First-principles data

Task: estimate the rev-vdW-DF2 result for atomic N on the Mo(100) surface (the most weakly bound atom of an adsorbed layer of 10.1 N atoms/nm² (8 per cell), with the others left on the surface, most stable site).
Answer: largest shift in a host atom's position caused by all nitrogen atoms in the cell 0.36 angstrom and substrate deformation energy per supercell caused by all its N atoms 3.97 eV

Task: estimate the rev-vdW-DF2 result for the transition state for diffusion of Cl into the Mo/Si-terminated tetragonal MoSi2(110) surface (areal density 1.9 Cl nm⁻², hop between the lowest-energy on-surface site and the lowest-energy site 2.15–4.3 Å beneath the surface) (remark: the saddle leads to a state with a displaced host atom).
Answer: maximal displacement magnitude among host atoms 1.29 angstrom and strain energy in the host matrix 5.14 eV

Task: estimate the rev-vdW-DF2 result for the saddle-point configuration for an inward H hop at the Ti(0001) surface (1.9 × 10¹⁴ H atoms/cm², between the preferred adsorption site and the preferred site up to 2.15 Å below the surface) (remark: magnetic, but relaxed without spin).
Answer: maximal displacement magnitude among host atoms 0.40 angstrom and strain energy in the host matrix 0.29 eV

Q: What does rev-vdW-DF2 give for N at a subsurface interstitial site of the Al/Ni-terminated NiAl(110) surface (nitrogen overlayer of 10.0 atoms/nm² (7 per cell), most loosely bound atom at its most stable interstitial site within a depth of 2.15 Å, others left adsorbed) (remark: the layer reconstructs the surface, and other reconstructions may be lower)?
A: The largest shift in a host atom's position caused by all nitrogen atoms in the cell is 1.92 angstrom and the substrate deformation energy per supercell caused by all its N atoms is 6.77 eV.

Task: estimate the rev-vdW-DF2 result for the C adatom on the mixed Ni/Si-terminated NiSi(010) surface (axis order b < a < c, 1.7 nm⁻² of C, ground-state site).
Answer: maximal displacement magnitude among host atoms 0.23 angstrom and strain energy in the host matrix 0.17 eV